{"formula": "cubic diamond (carbon)", "case": "substitutional Zn dopant (Zn_C), charge -1, spin 1/2, about C3v symmetry", "xc": "r2SCAN on HSE06 geometries", "spin population summed over all C atoms [electrons]": 0.87, "spin population summed over all Zn atoms [electrons]": 0.14}